Computed values

When Ba2Mg6Ag3 in P-62m is calculated with r2SCAN meta-GGA, the maximum ρλ over the transport axes is 24.0 ×10⁻¹⁶ Ω m².
We ran r2SCAN meta-GGA on Ce<sub>3</sub>NdPm<sub>2</sub>N<sub>6</sub> in C2/m, #12 and found that its maximum ρλ over the transport axes is 39.1 ×10⁻¹⁶ Ω m².
We ran r2SCAN meta-GGA on Hf2Ru3Ir3 in Pmmm and found that its maximum ρλ over the transport axes is 8.35 ×10⁻¹⁶ Ω m².
We ran r2SCAN meta-GGA on ScTaNb<sub>4</sub> in P-1, #2 and found that its maximum ρλ over the transport axes is 12.8 ×10⁻¹⁶ Ω m².
We ran r2SCAN meta-GGA on WMo<sub>15</sub> in Cmmm, #65 and found that its maximum ρλ over the transport axes is 6.98 ×10⁻¹⁶ Ω m².
We ran r2SCAN meta-GGA on MgGe<sub>2</sub> in R-3m, #166 and found that its maximum ρλ over the transport axes is 27.4 ×10⁻¹⁶ Ω m².
When Mg<sub>2</sub>Rh<sub>5</sub>BeB<sub>2</sub> in P4/mbm, #127 is calculated with r2SCAN meta-GGA, the maximum ρλ over the transport axes is 27.0 ×10⁻¹⁶ Ω m².
We ran r2SCAN+rVV10 on EuYb<sub>2</sub>SbBr<sub>3</sub> in P4/mmm, #123 and found that its maximum ρλ over the transport axes is 828 ×10⁻¹⁶ Ω m² and its spin polarization of the current is 97 %.
When BaHfPt in P4/nmm, #129 is calculated with r2SCAN meta-GGA, the maximum ρλ over the transport axes is 19.3 ×10⁻¹⁶ Ω m².
When Ti<sub>4</sub>ZnAl<sub>4</sub> in I4/mmm, #139 is calculated with r2SCAN meta-GGA, the maximum ρλ over the transport axes is 26.0 ×10⁻¹⁶ Ω m².
When Hf3AlO in Cmcm is calculated with r2SCAN meta-GGA, the maximum ρλ over the transport axes is 34.8 ×10⁻¹⁶ Ω m².
We ran r2SCAN meta-GGA on Mg<sub>2</sub>Pd<sub>4</sub>Al<sub>3</sub> in C2/m, #12 and found that its maximum ρλ over the transport axes is 12.8 ×10⁻¹⁶ Ω m².